Simulation summary

We ran r²SCAN + T-matrix and Boltzmann transport on the point defect W_Ge in zinc-blende GeSi (ordered model, charge -2, no free-carrier scattering, 1e20 defects/cm³) (remark: this method missed its lab check on dopants that give free carriers; the real, disordered material conducts heat much less well) and found that its κ_lat(200 K) is 57.6 W/(m·K), its κ_lat(400 K) is 34.9 W/(m·K) and its κ_lat(600 K) is 26.7 W/(m·K).
We ran HSE06 (partly with r²SCAN force constants) + T-matrix and Boltzmann transport on interstitial B in diamond-cubic Ge in Fd-3m (charge -1, no free-carrier scattering, 1e20 defects/cm³) (remark: the same calculation in r2SCAN missed its lab check on dopants that give free carriers; rough, as its electronic state depends on the k-points) and found that its κ_lat(200 K) is 41.9 W/(m·K), its κ_lat(400 K) is 25.5 W/(m·K) and its κ_lat(600 K) is 18.8 W/(m·K).
When the point defect Cr_Al in AlN (charge -1, 4 unpaired electrons, no free-carrier scattering, 1e20 defects/cm³, averaged over directions) is calculated with PBEsol (partly with r²SCAN force constants) + T-matrix and Boltzmann transport (remark: the same calculation in r2SCAN missed its lab check on dopants that give free carriers; the defect's scattering is probably a little low; leaves out scattering by the defect's spin or reorientation; sensitive to a small gap between the defect's levels), the κ_lat(200 K) is 153 W/(m·K), the κ_lat(400 K) is 94.0 W/(m·K) and the κ_lat(600 K) is 69.0 W/(m·K).
When Ni on Hf's site in monoclinic HfO2 in P21/c (charge -2, 2 unpaired electrons, no free-carrier scattering, 1e20 defects/cm³, averaged over directions) is calculated with PBEsol (partly with r²SCAN force constants) + T-matrix and Boltzmann transport (remark: the same calculation in r2SCAN missed its lab check on dopants that give free carriers; the defect's scattering is probably a little low; leaves out scattering by the defect's spin or reorientation; the host's anharmonic force constants fit less well than usual), the κ_lat(200 K) is 15.7 W/(m·K), the κ_lat(400 K) is 8.22 W/(m·K) and the κ_lat(600 K) is 5.76 W/(m·K).
We ran PBEsol (partly with r²SCAN force constants) + T-matrix and Boltzmann transport on the point defect C_In in InP (charge -1, C relaxed off the site, no free-carrier scattering, 1e20 defects/cm³) (remark: the same calculation in r2SCAN missed its lab check on dopants that give free carriers; the defect's scattering is probably a little low; rough, as its electronic state depends on the k-points; the force constants are rough) and found that its κ_lat(200 K) is 22.1 W/(m·K), its κ_lat(400 K) is 12.8 W/(m·K) and its κ_lat(600 K) is 9.14 W/(m·K).
When the point defect Se_O in rutile SnO2 in P4_2/mnm (neutral, Se relaxed off the site, 1e20 defects/cm³, averaged over directions) is calculated with PBEsol (partly with r²SCAN force constants) + T-matrix and Boltzmann transport (remark: the same calculation in r2SCAN missed its lab check), the κ_lat(200 K) is 37.5 W/(m·K), the κ_lat(400 K) is 20.1 W/(m·K) and the κ_lat(600 K) is 13.8 W/(m·K).
When the point defect Ge_Te in ZnTe (charge -2, no free-carrier scattering, 1e20 defects/cm³) is calculated with HSE06 (partly with r²SCAN force constants) + T-matrix and Boltzmann transport (remark: the same calculation in r2SCAN missed its lab check on dopants that give free carriers; the defect's scattering is probably a little low; the change in the bonds probably reaches beyond the atoms calculated), the κ_lat(200 K) is 21.3 W/(m·K), the κ_lat(400 K) is 10.7 W/(m·K) and the κ_lat(600 K) is 6.75 W/(m·K).
When the point defect Mo_B in cubic BAs (neutral, 1 unpaired electron, 1e20 defects/cm³) is calculated with HSE06 (partly with r²SCAN force constants) + T-matrix and Boltzmann transport (remark: the same calculation in r2SCAN missed its lab check; leaves out scattering by the defect's spin or reorientation; rough, as its electronic state depends on the k-points), the κ_lat(200 K) is 163 W/(m·K), the κ_lat(400 K) is 109 W/(m·K) and the κ_lat(600 K) is 89.4 W/(m·K).
When the point defect Nb_Si in 4H-SiC in P6_3mc (4H polytype, quasi-cubic (k) Si site, charge -1, 2 unpaired electrons, no free-carrier scattering, 1e20 defects/cm³, averaged over directions) is calculated with HSE06 (partly with r²SCAN force constants) + T-matrix and Boltzmann transport (remark: the same calculation in r2SCAN missed its lab check on dopants that give free carriers; the defect's scattering is probably a little low; leaves out scattering by the defect's spin or reorientation; rough, as its electronic state depends on the k-points), the κ_lat(200 K) is 260 W/(m·K), the κ_lat(400 K) is 129 W/(m·K) and the κ_lat(600 K) is 90.8 W/(m·K).
We ran r²SCAN + T-matrix and Boltzmann transport on the point defect Si_i in β-Ga2O3 in C2/m (charge +4, no free-carrier scattering, 1e20 defects/cm³, averaged over directions) (remark: this method missed its lab check on dopants that give free carriers; the defect's scattering is probably a little low; rough, as a distortion around the defect is nearly unstable) and found that its κ_lat(200 K) is 12.4 W/(m·K), its κ_lat(400 K) is 7.74 W/(m·K) and its κ_lat(600 K) is 5.82 W/(m·K).